crystal & symmetry & theory & remark & Li$_{4}$C$_{2}$PN$_{3}$–Li$_{4}$Si$_{2}$PN$_{3}$ mixing energy (Amm2 endmembers as reference) [meV per atom] \\
\hline
Li$_{4}$SiCPN$_{3}$ & No. 38 & vdW-DF-cx & doubtful: the cell and its end members may not have kept one structure & 26.17 \\